Task: estimate the optB88-vdW//rev-vdW-DF2 result for the H-transfer step from adsorbed CH3CH(C)NCHCNC(CH2)CH2 to the Ni(111) surface, CH3CH(C)NCHCNC(CH2)CH2* → CH3CH(C)NCHCNC(CH)CH2* + H* (remark: the same calculation in rev-vdW-DF2 missed its lab check).
Answer: activation barrier from the adsorbed reactant 1.23 eV

Q: What does optB88-vdW//rev-vdW-DF2 give for the reaction CH2C(O)CHC(CH)O* → CH2C(O)CHCO* + CH* on Rh(111) (remark: the same calculation in rev-vdW-DF2 missed its lab check)?
A: The activation barrier from the adsorbed reactant is 0.60 eV.

Q: What does r²SCAN+rVV10//rev-vdW-DF2 give for the reaction Al(Cp)* → Al* + (Cp)* on Al-terminated RuAl(100) (remark: the same calculation in rev-vdW-DF2 missed its lab check; DFT didn't follow the whole path)?
A: The activation barrier from the adsorbed reactant is 0.40 eV and the energy of the transition state relative to the gas-phase reactant is -0.59 eV.

Task: estimate the rev-vdW-DF2 result for scission of surface-bound CH2OH into surface-bound CH2 and OH on the Al/Sc termination of Al3Sc(111) (remark: this method missed its lab check).
Answer: activation barrier from the adsorbed reactant 0.54 eV

Q: What does RPBE//rev-vdW-DF2 give for BH2OC(CF3)(CHC(CF3)(O))* → hfac* + BH2* on Ru(0001) (hfac: hexafluoroacetylacetonate)?
A: The activation barrier from the adsorbed reactant is 0.78 eV and the energy of the transition state relative to the gas-phase reactant is -0.06 eV.

Task: estimate the r²SCAN+rVV10//rev-vdW-DF2 result for the surface dissociation step AlHI2* + * → AlHI* + I* on Al/Rh-terminated RhAl(110) (remark: the same calculation in rev-vdW-DF2 missed its lab check; a bond is so stretched that an adsorbate may be little more than its pieces).
Answer: activation barrier from the adsorbed reactant 0.16 eV

Task: estimate the optB88-vdW//rev-vdW-DF2 result for the decomposition SiHI* → SiI* + H* over Si-terminated IrSi(011), indexed with b < a < c (remark: the same calculation in rev-vdW-DF2 missed its lab check; the saddle has no imaginary mode on a rigid slab).
Answer: activation barrier from the adsorbed reactant 0.43 eV

Task: estimate the rev-vdW-DF2 result for the reaction SiH2Cl* → SiH2* + Cl* on Si-terminated ZrSi2(021) (axes c < a < b) (remark: this method missed its lab check; the barrier may be too low, as DFT didn't follow the whole path).
Answer: activation barrier from the adsorbed reactant 0.27 eV

Q: What does r²SCAN+rVV10//rev-vdW-DF2 give for the reaction CH3CHCH* → CH3CCH* + H* on W(110) (remark: the same calculation in rev-vdW-DF2 missed its lab check; the saddle is mainly another motion than the bond's breaking)?
A: The activation barrier from the adsorbed reactant is 0.00 eV.

Q: What does optB88-vdW//rev-vdW-DF2 give for the surface reaction Ta(CH3C(CH2)CH3)F4(ads) → TaF4(ads) + CH3C(CH2)CH3(ads) on Al-terminated Al3Ta(110) (remark: the same calculation in rev-vdW-DF2 missed its lab check; the barrier may be too low, as DFT didn't follow the whole path)?
A: The activation barrier from the adsorbed reactant is 0.82 eV.

Q: What does optB88-vdW//rev-vdW-DF2 give for SiBr2I2_ads → SiBrI2_ads + Br_ads on silicon-terminated NbSi2(10-12) (remark: the same calculation in rev-vdW-DF2 missed its lab check; further bonds break past the saddle)?
A: The activation barrier from the adsorbed reactant is 0.07 eV and the energy of the transition state relative to the gas-phase reactant is -0.76 eV.

Task: estimate the RPBE//rev-vdW-DF2 result for the reaction AlI3* → AlI2* + I* on Al/Ir-terminated IrAl(110) (remark: it probably has a faster way to split).
Answer: activation barrier from the adsorbed reactant 0.06 eV and energy of the transition state relative to the gas-phase reactant -1.91 eV

Q: What does optB88-vdW//rev-vdW-DF2 give for the decomposition of surface-bound Al(CH3CH(CH2)CH3)(C5H5) into adsorbed Al(CH3CH(CH2)CH3) and cyclopentadienyl fragments on the (110) face of CoAl terminated by aluminum and cobalt (remark: the same calculation in rev-vdW-DF2 missed its lab check; the program warned about an electronic state)?
A: The activation barrier from the adsorbed reactant is 0.35 eV.

Q: What does r²SCAN+rVV10//rev-vdW-DF2 give for H atom transfer from adsorbed CH2C to the Si-terminated (112) surface of tetragonal WSi2, leaving CHC* (remark: the same calculation in rev-vdW-DF2 missed its lab check; the surface itself rearranges)?
A: The activation barrier from the adsorbed reactant is 1.07 eV.

Q: What does rev-vdW-DF2 give for the surface dissociation step SiH4* + * → SiH3* + H* on Co/Si-terminated CoSi(100) (remark: this method missed its lab check; the saddle has no imaginary mode on a rigid slab; it probably has a faster way to split; the saddle is mainly another motion than the bond's breaking)?
A: The activation barrier from the adsorbed reactant is 0.09 eV and the energy of the transition state relative to the gas-phase reactant is -0.98 eV.

Q: What does optB88-vdW//rev-vdW-DF2 give for the elementary step SiI3N(C(CH3)(NCH3))(CH3)* → SiI3* + Me-amd* over Si-terminated RhSi(011) (structure type MnP, b < a < c setting) (Me-amd: N,N'-dimethylacetamidinate) (remark: the same calculation in rev-vdW-DF2 missed its lab check; a lower, chelated state may have been missed; only an estimate, as no saddle converged; a reactant or product has no intact minimum; further bonds break past the saddle)?
A: The activation barrier from the adsorbed reactant is 0.48 eV.